Simulation summary

DFT-r2SCAN gives Pd4Ag5 [I4/mmm] a density of states at the Fermi energy of 0.31 per eV per atom. DFT-r2SCAN gives CuIrO4 [Cmmm] a density of states at the Fermi energy of 0.302 per eV per atom. DFT-r2SCAN gives Ba2MoN3 [Cmce] a density of states at the Fermi energy of 0.37 per eV per atom.